Simulation summary

chromium at the (101̄1)[12̄10] symmetric tilt grain boundary in hcp ruthenium (area per solute atom of 0.66 nm²) was studied in DFT-r2SCAN (remark: not checked against measurements), where its free-surface segregation energy from a substitutional site in bulk Ru (negative if bound) (solute at its most stable site on either fracture surface) equals -0.31 eV.